## InBr3 (space group R-3c)
perturbation theory for the dielectric response (r2SCAN) results
ε∞ (polaron model input): 4.82

## Al2WO6 (space group P-31m)
HSE06 results
calculated band-gap energy: 3.82 eV

## NbO2(ClO2) (space group Pc)
r2SCAN+rVV10 results
remark: without LO-TO splitting
top zone-centre optical mode: 961 1/cm

## CsAlTe2 (space group I4/mcm)
r2SCAN+rVV10 results
Brillouin figure (n⁷p²/ρv)_max: 1151.9 10⁻⁹ m² s/kg
dn_avg/dP: 48.93 10⁻³ per GPa
stress-optical constant C_max: 49.4 per TPa
maximum acousto-optical figure of merit n⁶p²/(ρv³) for longitudinal sound waves: 97 10⁻¹⁵ s³/kg